DFT results

With r2SCAN meta-GGA, we obtain for CaBi₂ (Cmcm, #63) a lowest optical phonon at the zone centre (negative if imaginary) of 23.03 cm⁻¹.
With DFT-LDA, we obtain for CaSnF6 (P312) (at 4 GPa) a lowest optical phonon at the zone centre (negative if imaginary) of 59.14 cm⁻¹, a mean electronic relative permittivity of 2.319, a long-wavelength refractive index (mean over directions) of 1.523 and a birefringence (extraordinary less ordinary index) of 0.026.
Calculations on RbPtO6Cl (P312) (+1% uniaxial strain along [0001]) with r2SCAN meta-GGA yield a lowest optical phonon at the zone centre (negative if imaginary) of 63.47 cm⁻¹, a mean electronic relative permittivity of 4.212, a long-wavelength refractive index (mean over directions) of 2.052 and a birefringence (extraordinary less ordinary index) of -0.670.
Calculations on Ca₄BiTe₂Br (I4/mmm, #139) (at 1 GPa) with DFT (PBEsol) yield a lowest optical phonon at the zone centre (negative if imaginary) of 48.58 cm⁻¹.
Calculations on SrCa₂Bi₂ (P3̄m1, #164) with DFT (PBEsol) yield a lowest optical phonon at the zone centre (negative if imaginary) of 56.15 cm⁻¹.
Calculations on Sc2In2GaN5 (R3m) with PET-OMAD-S+D3(BJ) (machine-learned potential) yield a lowest optical phonon at the zone centre (negative if imaginary) of 79.28 cm⁻¹, a mean lattice thermal conductivity at 300 K of 6.748 W/(m K), a lattice thermal conductivity across the c axis at 300 K of 7.568 W/(m K), a lattice thermal conductivity along the c axis at 300 K of 5.109 W/(m K) and a mean lattice thermal conductivity at 300 K with a single isotope of each element of 6.760 W/(m K).
Calculations on Ba₂NbSnO₆ (Fm3̄m, #225) with DFT (PBEsol) yield a lowest optical phonon at the zone centre (negative if imaginary) of -117.5 cm⁻¹.
With WC, we obtain for CdHgSe2 (P4/mmm) a lowest optical phonon at the zone centre (negative if imaginary) of 33.26 cm⁻¹.